DFT results

| Compound | Space group | System | Method | Result |
|---|---|---|---|---|
| LaAu₃F₁₂ (10-11) | R-3c, rhombohedral | F-terminated, with F and F beneath | r²SCAN | outer atoms move out from slab middle (F) 0.07 Å |
| α-niobium dioxide (100) | I4₁/a, tetragonal | O-terminated, with O and Nb beneath | r²SCAN | outer atoms move out from slab middle (O) -0.18 Å |
| paraelectric tin hypothiodiphosphate (001) | - | S-terminated, with Sn beneath | r²SCAN | outer atoms move out from slab middle (S) 0.08 Å |
| Zn₂GeSiN₄ (10-1) | P2₁, monoclinic | terminated by N (out of ZnN), with Zn (out of ZnN) and Zn beneath | r²SCAN | outer atoms move out from slab middle (N) -0.01 Å |
| PuOsB4 | Cmmm | (110) surface, ending in 2 B over Pu | r²SCAN | outer atoms move out from slab middle (B) -0.14 Å |
| Ag6CrSiO8 | I41/amd | (001) surface, ending in half a plane of Ag over 4 O | r²SCAN | outer atoms move out from slab middle (Ag) -0.47 Å |
| K2RuCl6 | C2/m | (100) surface, ending in Cl over K | r2SCAN+rVV10 | outer atoms move out from slab middle (Cl) -0.03 Å |
| La₆SnO₁₂ (20-1) | P-1, triclinic | O-terminated, with 3 O beneath | r²SCAN | outer atoms move out from slab middle (O) -0.17 Å |
| GdGa (110) | Cmcm, orthorhombic | Gd-terminated, with Ga beneath | r²SCAN | outer atoms move out from slab middle (Gd) -0.32 Å |
| NiMnO₂F₂ (010) | P2/c, monoclinic | terminated by 2 F, with Ni beneath | r2SCAN+U | outer atoms move out from slab middle (F) -0.03 Å |
| BaIr₂Si₉ (001) | C2/c, monoclinic | Si-terminated, with 2 Si beneath | r²SCAN | outer atoms move out from slab middle (Si) -0.30 Å |
| Ni2NbAl | Fm-3m | (100) surface, ending in half a plane of Ni over NbAl | r²SCAN | outer atoms move out from slab middle (Ni) -0.25 Å |
| half-Heusler TiPtSn (110) | - | TiPtSn-terminated, with TiPtSn beneath | r²SCAN | outer atoms move out from slab middle (Ti) -0.15 Å; outer atoms move out from slab middle (Pt) -0.16 Å; outer atoms move out from slab middle (Sn) 0.26 Å |
| Na₂CuAs (110) | Cmcm, orthorhombic | Na-terminated, with As beneath | r²SCAN | outer atoms move out from slab middle (Na) -0.33 Å |
| PrYbSe₃ (011) | Cmcm, orthorhombic | Se-terminated, with Se, Se and Pr₂Yb₂ beneath | r2SCAN+rVV10 | outer atoms move out from slab middle (Se) -0.23 Å |
| Eu2AuGe3 | Fmmm | (111) surface, ending in AuGe over 2 Eu | r²SCAN | outer atoms move out from slab middle (Ge) -0.08 Å; outer atoms move out from slab middle (Au) -0.37 Å |
| Ti5NbO12 | C2/m | (010) surface, ending in 3 O over Ti5NbO6 | r²SCAN | outer atoms move out from slab middle (O) 0.06 Å |
| ordered ZnTe₀.₈S₀.₂ (100) | Imm2, orthorhombic | Zn₅Te₄S-terminated, with Zn₅Te₄S beneath | r2SCAN+rVV10 | outer atoms move out from slab middle (S) -0.23 Å |
| Ba2Al2S5 | C2/c | (100) surface, ending in S over S and Ba | r2SCAN+rVV10 | outer atoms move out from slab middle (S) 0.01 Å |
| HoWB4 | Pbam | (100) surface, ending in B (out of HoWB) over B, HoW (out of HoWB) and B | r²SCAN | outer atoms move out from slab middle (B) -0.25 Å |
| nickel(II) orthosilicate spinel (100) | - | terminated by half a layer of Ni₂O₄, with Si, Ni₂O₄, Si, Ni₂O₄, Si, Ni₂O₄ and Si beneath | r2SCAN+U | outer atoms move out from slab middle (O) 0.07 Å; outer atoms move out from slab middle (Ni) -0.14 Å |
| LaPt₂Zn₃ (0001) | P6/mmm, hexagonal | terminated by half a layer of Zn, with LaPt₂ beneath | r²SCAN | outer atoms move out from slab middle (Zn) -0.14 Å |
| wurtzite aluminum antimonide (11-20) | - | AlSb-terminated, with AlSb beneath | r2SCAN+rVV10 | outer atoms move out from slab middle (Al) -0.55 Å; outer atoms move out from slab middle (Sb) 0.23 Å |
| Na2MgPb | P63/mmc | (10-11) surface, ending in Na over NaMg | r²SCAN | outer atoms move out from slab middle (Na) -0.14 Å |
| Tm₆ReO₁₂ (0001) | R-3, rhombohedral | terminated by 3 O, with 3 O and 3 Tm beneath | r²SCAN | outer atoms move out from slab middle (O) -0.06 Å |
| BaPd₂S₄ (001) | P2₁/m, monoclinic | terminated by half a layer of Ba₂S₂, with S beneath | r²SCAN | outer atoms move out from slab middle (S) 0.07 Å; outer atoms move out from slab middle (Ba) -0.39 Å |
| xenotime-type lutetium arsenate (110) | - | terminated by 2 O, with LuAs beneath | r²SCAN | outer atoms move out from slab middle (O) 0.06 Å |
| BaNiO3-type barium titanium selenide (11-20) | - | terminated by half a layer of Se, with BaTiSe beneath | r2SCAN+rVV10 | outer atoms move out from slab middle (Se) -0.03 Å |
| AgBiF₄ (101) | I4₁/amd, tetragonal | terminated by half a layer of F, with Ag beneath | r²SCAN | outer atoms move out from slab middle (F) -0.25 Å |
| MnCu₃ (110) | Pm-3m, cubic | terminated by half a layer of Cu, with MnCu beneath | r²SCAN | outer atoms move out from slab middle (Cu) -0.22 Å |
| Ni2In-type MnNiGe (10-10) | - | NiGe-terminated, with 2 Mn beneath | r²SCAN | outer atoms move out from slab middle (Ge) 0.04 Å; outer atoms move out from slab middle (Ni) -0.05 Å |
| Ruddlesden-Popper NaYTiO₄ (211) | Pbcm, orthorhombic | Na₂O-terminated, with 2 O beneath | r²SCAN | outer atoms move out from slab middle (Na) 0.09 Å; outer atoms move out from slab middle (O) -0.01 Å |